Simulation summary

Q: What does BLYP give for orthorhombic As₃GaIn₄Sb₂ (No. 44) (+2.25% biaxial strain in the (010) plane)?
A: The density of states within about 0.2 eV of the Fermi energy is 0.570 states/eV per atom.

Task: estimate the r²SCAN result for trigonal Hf₂S₅Se₃Ta₂ (No. 156).
Answer: density of states within about 0.4 eV of the Fermi energy 0.333 states/eV per atom

Q: What does LDA give for hexagonal Hf₃NbSe₈ (No. 187) (remark: doubtful: it includes the strain energy of another functional's geometry)?
A: The formation enthalpy is -1.1 eV/atom.

Q: What does LDA (VWN) give for tetragonal Fe₅Ga (No. 123)?
A: The density of states within about 0.2 eV of the Fermi energy is 0.975 states/eV per atom, the spin polarization P close to the Fermi level is -24.99 % and the maximum spin magnetic moment on a single atom is 2.473 μB.